Computed values

When an O atom (neighbours Zn at 1.98 Å (which has 4 O), In at 2.05 Å (5 O), In at 2.05 Å (2 O); 3.23 Å from the defect) at an O vacancy holding one H (charge 0; as H on metal; the missing O was bonded to 2 In and 1 Ga; nearest metals Ga at 1.8 Å, In at 2.0 Å, In at 3.0 Å, Zn at 3.1 Å and In at 3.8 Å) in amorphous InGaZnO4 of low density (4.75 g/cm³) is calculated with LAK on r2SCAN geometries (remark: not checked against measurements; a learned potential made the glass; this form is never the stable one in HSE06), the ¹⁷O isotropic hfcc is -55.5 MHz, the principal ¹⁷O HFCC (smallest in magnitude) is -36.1 MHz, the ¹⁷O hyperfine coupling A_yy (intermediate-magnitude principal value) is -36.9 MHz and the ¹⁷O HFC tensor principal value of greatest magnitude is -93.6 MHz.

When the reaction Hthd → thd* + H* (by O-H scission, opening one of the surface's Si-O bonds; Hthd = 2,2,6,6-tetramethyl-3,5-heptanedione (enol)) on methylated amorphous SiO2 (a model of SiOCH), with 2.8 Si-CH3 and 1.4 OH per nm² (1.45 nm² cell) is calculated with optB88-vdW//r2SCAN+rVV10 (remark: not checked against measurements; one patch of a glass that a learned potential made; the slab may have a lower form), the ΔE_r for forming the adsorbed products from the non-interacting reactants is -0.19 eV.